Q: What does PET-OMat-S (machine-learned potential) give for Cu2GaAsSe4 in I-42m (remark: doubtful: the cell is unstable against strain in DFT)?
A: The elastic constant C44 is 2.58 GPa, the Poisson's ratio (Hill average) is 0.452, the longitudinal speed of sound in a polycrystal is 3.582 km/s, the transverse speed of sound in a polycrystal is 1.059 km/s and the elastic Debye temperature is 125.0 K.

Q: What does MACE-MPA-0 (machine-learned potential) give for YTiInGa in F-43m (remark: not the ground state; without LO-TO splitting)?
A: The highest zone-center phonon frequency is 150 cm⁻¹.

Task: estimate the DFT-PBEsol result for Al2SiTe in I-42d (+2.25% shear strain between [001] and [100]) (remark: without LO-TO splitting).
Answer: highest zone-center phonon frequency 464 cm⁻¹

Task: estimate the PET-OMat-S+D3(BJ) (machine-learned potential) result for zinc silicon nitride in R3m.
Answer: bulk modulus 174 GPa

Q: What does hybrid DFT (HSE06) give for TaCu2Al in P4/mmm?
A: The volume is 14.0 Å³ per atom.

Q: What does DFT-PBEsol give for BaSr3Mg2Sb4 in Cm?
A: The formation energy is -0.93 eV per atom.

Task: estimate the HSE12s result for MgNi2Al in P4/mmm (remark: without LO-TO splitting).
Answer: highest zone-center phonon frequency 322 cm⁻¹

Task: estimate the DFT-PBEsol result for Cs2NaIrCl6 in Fm-3m (+1.6% uniaxial strain along [110]).
Answer: lowest optical phonon at the zone centre (negative if imaginary) 39.39 cm⁻¹, mean electronic relative permittivity 3.328 and long-wavelength refractive index (mean over directions) 1.824

Task: estimate the r2SCAN+SOC result for SrRhGe3 in I4mm (under 2.5 GPa).
Answer: density of states within about 0.2 eV of the Fermi level 0.333 states/eV per atom

Task: estimate the r2SCAN+rVV10 result for CdMg4S2Te3 in Cm (remark: doubtful).
Answer: hole mass (harmonic mean over directions) 0.656 m_e

Task: estimate the DFT (r2SCAN) result for Ca2ZnO3 in Immm (remark: doubtful: two programs disagree under PBEsol).
Answer: hole mass (harmonic mean over directions) 1.177 m_e

Q: What does hybrid DFT (HSE06) give for Ti6PtSn in Pm-3 (remark: doubtful: it includes the strain energy of another functional's geometry)?
A: The formation energy is -0.51 eV per atom.